* third transition state in the aqueous cleavage of the Sn-O bond of Sn(CH3)2(OH)-OSn(OH)2CH3 (a cluster model of a tin-oxo resist) by HF2⁻, 3 further explicit waters, etchant at 1 mol/L, a path on which the metal first binds the new group; at this point: 2 H transfers: ωB97M-V/SMD//B3LYP-D4 Wiberg bond order between the central Sn and the leaving O 0.50, intrinsic atomic orbital (IAO) charge on the Sn center 1.79 e, IAO charge q(O) of the leaving atom -0.87 e
* transition state in the aqueous cleavage of the Sn-O bond of Sn(OH)3-OIn(OH)2(H2O) (a cluster model of an oxide of In, Ga, Zn or Sn, such as IGZO or ITO) by acid hydrolysis with H3O⁺, 3 further explicit waters, etchant at 1 mol/L, hydrolysis; at this point: Sn-O breaks and H transfer: ωB97M-V/SMD//B3LYP-D4 Wiberg bond order between the central Sn and the leaving O 0.05, intrinsic atomic orbital (IAO) charge on the Sn center 1.99 e, IAO charge q(O) of the leaving atom -0.88 e